Calculated properties

Calculations on the band of the O-H stretch of OH bonded to Al and Si (mixed with the O-H stretch of weakly hydrogen-bonded OH bonded to Si; one mode per cell) at the reacting site after the step O-SiMe3* + Al2Me6 → O-Al2Me5* + SiMe4 (earlier: SiMe3(NMe2) binds at O-H and loses NMe2 as HNMe2) on alpha-cristobalite SiO2 (101) surface carrying 4.9 × 10¹⁴ single silanols/cm² (1.6 nm² surface cell) with r2SCAN+rVV10 (remark: the product may have lower forms) yield an average interatomic distance in the bonds that stretch of 0.968 Å and a Cartesian interatomic force constant along the bond of 47.4 eV/Å².
With PBEsol, we obtain for the band of the Si-O stretch of O bonded to Ga and Si (mixed with the Si-O stretch of OH bonded to Si; one mode per cell) at the reacting site after the step O-Si(SiCl3)Cl2* + H2O → O-Si(SiCl3)Cl(OH)* + HCl (earlier: Si2Cl6 binds at O-H and loses Cl as HCl; SiCl3 = trichlorosilyl) on amorphous InGaZnO4 surface with 6.9 OH groups per nm² (1.2 nm² surface cell) (remark: one small patch, and a learned potential made the glass; another conformer than in r2SCAN+rVV10; the product may have lower forms) an average interatomic distance in the bonds that stretch of 1.615 Å.
Calculations on the band of the C-H stretch of CH bonded to two C and Ru (4 modes per cell) at the reacting site after the step Si-H* + Ru(EtCp)(dmpd) → Si-Ru(EtCp)* + Hdmpd (dmpd = 2,4-dimethylpentadienyl) on Si(100)-(2×1), with one H on each dimer atom (1.2 nm² cell) with rev-vdW-DF2 (remark: the product may have lower forms) yield an average interatomic distance in the bonds that stretch of 1.089 Å.
With rev-vdW-DF2, we obtain for the band of the symmetric N-C stretch of CH3 bonded to N (one mode per cell) at the reacting site before the step NMe2* + H* → HNMe2 (earlier: HNMe2 dissociates at a bond to H) on pristine Ir(111) (1.0 nm² surface cell) an average interatomic distance in the bonds that stretch of 1.475 Å.